Computed values

[DFT (r2SCAN)] bixbyite In2O3 [Ia-3], Mo on In's site next to interstitial F (remark: F_i can rearrange into a lower defect): Eb (Mo_In•• + Fᵢ′ → (Mo_In-Fᵢ)•, positive if bound) = 0.97 eV, Eb (Mo_In• + Fᵢ′ → (Mo_In-Fᵢ)×, positive if bound) = 0.69 eV
[hybrid DFT (HSE06)] AlAs₀.₅₀₉Sb₀.₄₉₁ [F4̄3m, no. 216], random mixed crystal: calculated band-gap energy (incl. SOC) = 1.63 eV, calculated band gap bowing parameter = 0.72 eV
[DFT (r2SCAN)] (100)-oriented Ba₂InO₃F surface [P4/nmm, no. 129], Ba₂InO₃F termination above Ba₂InO₃F: γ_surf = 0.79 J/m^2
[hybrid DFT (HSE06)] Cs₂WO₄ (cesium tungsten oxide) [Pnma, no. 62], (101) slab, 2 O termination above Cs, from the bulk band edges: ionisation energy = 6.99 eV
[r2SCAN+rVV10] TiGeTe₄ [Cmc2₁, no. 36]: monolayer thickness between outermost atomic centers = 7.16 Å, layer-to-layer distance in the crystal = 8.00 Å, closest interlayer contact distance = 3.68 Å
[r2SCAN+rVV10] Ga₂Te₅ (gallium telluride) [I4/m, no. 87], (101) slab, Te termination above Ga, from the bulk band edges: ionisation energy = 5.38 eV
[hybrid DFT (HSE06)] wurtzite GaN [P63mc], Be on Ga's site next to In on Ga's site: net magnetic moment of the defect with charge 0 = 1 μ_B, net magnetic moment of the defect with charge -1 = 0 μ_B
[DFT (r2SCAN)] CuVO₃ (copper vanadium oxide) [Im3̄, no. 204], (211) slab, O termination above O and Cu₂V₂O₂: work function = 5.18 eV
[r2SCAN+rVV10] Zn4(P2S6)3 [C2/m], (001) surface, ending in 3 S over 2 S: cleavage energy = 15.8 meV/Å², tensile surface stress τ averaged over in-plane directions = 0.0 N/m
[r2SCAN+rVV10] BiAuCl₄ (bismuth gold chloride) [C2/c, no. 15]: mean atomic volume = 28.1 Å³ per atom
[hybrid DFT (HSE06)] NaCa2IO6 [P21/c], interstitial O: ε(+/2+) − Ev = 0.65 eV, Ec − ε(+/2+) = 4.24 eV, ε(0/+) − Ev = 1.20 eV, Ec − ε(0/+) = 3.69 eV, ε(2−/0) − Ev = 4.12 eV, Ec − ε(2−/0) = 0.77 eV
[r2SCAN with HSE06 band edges] Ba₃CaSi₂ (barium calcium silicide) [Ibam, no. 72], Fe atom occupying a Ca lattice site (FeCa), in the growth that favours it most (remark: further charges may be stable): ΔEf(q = +3) with the Fermi energy at the VBM = 2.00 eV, ΔEf(q = +2) with the Fermi energy at the VBM = 1.83 eV, ΔEf(q = +1) with the Fermi energy at the VBM = 2.03 eV
[r2SCAN+rVV10 with HSE06 band edges] Cu2SiTe3 [Cc], Al on Si's site: ε(−/0) − Ev = 0.03 eV, Ec − ε(−/0) = 0.84 eV
[DFT (r2SCAN)] Co2Mn0.25Zr0.75Sn [Fm-3m], random alloy: ΔE_mix = 24.6 meV/atom, symmetric Margules parameter W = 0.525 eV per shared site, spin magnetisation per atom = 0.69 μB/atom, volumetric mass density = 8.91 g/cm³, volume in excess of the Vegard's law prediction = 0.5 %
[r2SCAN+rVV10] Ba3P4 [Fdd2], (010) surface, ending in BaP over BaP2: γ_surf = 0.64 J/m^2
[r2SCAN+rVV10 with HSE06 band edges] InTe (indium telluride) [R3m, no. 160], Se atom occupying a Te lattice site (SeTe), site 3a at 0 0 0.28, in the growth that favours it most: defect formation energy with EF halfway between the VBM and CBM = 0.08 eV
[r2SCAN with HSE06 band edges] Sm(SeO₃)Cl [Pnma, no. 62], C atom occupying an O lattice site (CO), site 4c at 0.25 0.25 0.81 (remark: further charges may be stable): zero-phonon transition energy for hole capture by the q = 0 defect = 3.06 eV, lattice reorganization energy λ (h⁺ capture, initial q = 0) = 0.94 eV, mean phonon energy of the q → q + 1 hole-capture transition with q = 0 = 46 meV, lower limit of the Huang-Rhys parameter for hole capture at q = 0 = 20.5, ΔEb (classical, nonradiative hole capture, q = 0) = 1.19 eV, peak photon energy emitted if hole capture by the 0 charge state is radiative = 2.12 eV
[DFT (r2SCAN)] Rh₂Sn intermetallic [Pnma, no. 62], Rh–Sn exchange defect, charge: 0: formation energy of a close antisite pair = 2.13 eV
[hybrid DFT (HSE06)] GaAlSe₃ (gallium aluminum selenide) [Cc, no. 9], (010) slab, a half-occupied layer of Ga₂Se₂ termination above AlSe₂, from the bulk band edges: ionisation energy = 6.68 eV
[r2SCAN+rVV10] CsSnI₃ (cesium tin iodide) [P4/mbm, no. 127], (100) slab, I termination above CsSnI: γ_surf = 0.16 J/m^2
[DFT (r2SCAN)] Hf₂Ti₂N₃ (hafnium titanium nitride) [C2/m, no. 12]: closest Ti–N contact distance = 2.07 Å, closest Hf–N contact distance = 2.21 Å
[hybrid DFT (HSE06)] diamond cubic Si, In–Ge defect pair (InSi–GeSi) (remark: Ge_Si–In_Si(0) may not be converged): net magnetic moment of the defect with charge 0 = 1 μ_B
[r2SCAN with HSE06 band edges] CuGa3As2Se2 [P-4m2], O on As's site, in the growth that favours it most (remark: further charges may be stable): defect formation energy with EF halfway between the VBM and CBM = 2.50 eV
[DFT (r2SCAN)] (001)-oriented Hg₂GeSiP₄ surface [I4̄, no. 82], a half-occupied layer of P termination above HgSi, from the bulk band edges: ionisation energy = 5.42 eV
[DD-RSH-CAM] AgIn₃P₂Se₂ [P4̄m2, no. 115], Sn atom occupying an In lattice site (SnIn), site 1d at 0 0 0.5: ε(0/+) − Ev = 1.14 eV, Ec − ε(0/+) = 0.01 eV
[r2SCAN+rVV10 with HSE06 band edges] Sr₃AlP₃ (strontium aluminum phosphide) [Cmce, no. 64], La atom occupying a Sr lattice site (LaSr), site 16g at 0.18 0.18 0.87, in the growth that favours it most: ΔEf(q = +1) with the Fermi energy at the VBM = -0.81 eV, ΔEf(q = -1) with the Fermi energy at the VBM = 3.00 eV
[DD-RSH-CAM] α-Bi₂Mo₃O₁₂, Nb atom occupying a Mo lattice site (NbMo), site 4e at 0.42 0.65 0.11 (remark: further charges may be stable): ε(−/2+) − Ev = 1.51 eV, Ec − ε(−/2+) = 2.97 eV
[hybrid DFT (HSE06)] (011)-oriented C₈H₄ClN₂OTl surface [P2₁/c, no. 14], N (out of ON) termination above a half-occupied layer of C, TlCl, O, O (out of ON) and C, from the bulk band edges: E_vac − E_CBM = 2.11 eV
[DD-RSH-CAM] Mg₂Pt₃O₈ (magnesium platinum oxide) [C2/m, no. 12], Al atom occupying a Mg lattice site (AlMg): ε(0/+) − Ev = 2.49 eV, Ec − ε(0/+) = 1.64 eV, ε(−/0) − Ev = 3.10 eV, Ec − ε(−/0) = 1.03 eV
[hybrid DFT (HSE06)] YP₅ (yttrium phosphide) [P2₁/m, no. 11], (101̄) slab, P termination above YP₂, from the bulk band edges: ionisation energy = 5.27 eV
[r2SCAN with HSE06 band edges] Sc₂(CN₂)₃ [R3̄c, no. 167], vacancy on the N sublattice (VN), in equilibrium with the phases into which the crystal would decompose (remark: further charges may be stable): ΔEf(q = +1) with the Fermi energy at the VBM = -0.40 eV, ΔEf(q = 0) with the Fermi energy at the VBM = 3.12 eV, ΔEf(q = -1) with the Fermi energy at the VBM = 7.01 eV
[DFT (r2SCAN)] CaRh₀.₇₅Ru₀.₂₅O₃ [Pnma, no. 62], random mixed crystal: enthalpy of formation = -1.96 eV atom⁻¹